Q: What does HSE06 hybrid DFT give for an N vacancy with added H and F near the interface of Si3N4 on the polar faces of GaN (in the GaN, 1.4 Å away from interface 1 with Si₃N₄, gallium face (0001)) (remark: one site in one model; this method missed its lab check)?
A: The isotropic Ga-69 hyperfine coupling constant of the atom with the largest spin density, charge state +2 is 2700.7 MHz.

Q: What does HSE06 hybrid DFT give for V_As with 2 H added near the interface of Al₂O₃ on Ga-terminated GaAs(001) (1.7 Å below interface 1 on the GaAs side, top Al₂O₃/cation-terminated GaAs(001) interface) (remark: one site in one model; this method missed its lab check)?
A: The isotropic Ga-69 hyperfine coupling constant of the atom with the largest spin density, charge state -2 is 2254.4 MHz.

Task: estimate the HSE06 hybrid DFT result for a missing As atom near the Al₂O₃/In₀.₅Ga₀.₅As(001) interface, As-terminated on the In₀.₅Ga₀.₅As side (interface 1 (Al₂O₃ on the upper As-terminated (001) face of In₀.₅Ga₀.₅As), 6.8 Å into In₀.₅Ga₀.₅As, bonded to 2 Ga + 2 In) (remark: one site in one model; this method missed its lab check).
Answer: isotropic Ga-69 hyperfine coupling constant of the atom with the largest spin density, charge state -2 812.2 MHz